Simulation summary

compound	space group	system	theory	remark	result
LuFeNiB2C	I-4m2	-	GGA-PBE	doubtful	D(E) averaged from about 0.4 eV below to about 0.4 eV above E_F 0.585 states/eV per atom; spin polarization around the Fermi energy -50.34 %
Ti4CN3	Cmmm	-	DFT-LDA	-	D(E) averaged from about 0.4 eV below to about 0.4 eV above E_F 0.360 states/eV per atom
NbWS3Se	-	2D slab	DFT-LDA	-	D(E) averaged from about 0.4 eV below to about 0.4 eV above E_F 0.434 states/eV per atom
Sn4As3P	Pm-3m	neutral As vacancy, 32-atom cell	GGA-PBE	-	D(E) averaged from about 0.4 eV below to about 0.4 eV above E_F 0.425 states/eV per atom
HfTiC2	R-3m	Nb at the Ti position, 1 in every 7 substituted	GGA-PBEsol	-	D(E) averaged from about 0.4 eV below to about 0.4 eV above E_F 0.175 states/eV per atom
NbW2CrP2	P4mm	neutral W-on-Nb antisite, 24-atom cell	AM05	-	D(E) averaged from about 0.4 eV below to about 0.4 eV above E_F 0.584 states/eV per atom
La3Se2S	Immm	-	PW91	-	D(E) averaged from about 0.4 eV below to about 0.4 eV above E_F 0.601 states/eV per atom
Ti2SiGe	Pmmm	neutral vacancy on the Si sublattice, cell size N_atoms = 32	GGA-PBE	-	D(E) averaged from about 0.4 eV below to about 0.4 eV above E_F 0.740 states/eV per atom
VHf2NbC4	Pmmm	-	DFT-LDA	-	D(E) averaged from about 0.4 eV below to about 0.4 eV above E_F 0.390 states/eV per atom
SiGe	C2/c	-	DFT-LDA	-	D(E) averaged from about 0.4 eV below to about 0.4 eV above E_F 0.172 states/eV per atom
NbMoB4	P6/mmm	W at the Nb position, 1 in every 4 substituted	GGA-PBEsol	-	D(E) averaged from about 0.4 eV below to about 0.4 eV above E_F 0.411 states/eV per atom
CrMo3C2N2	P-6m2	-	r2SCAN meta-GGA	-	D(E) averaged from about 0.4 eV below to about 0.4 eV above E_F 0.396 states/eV per atom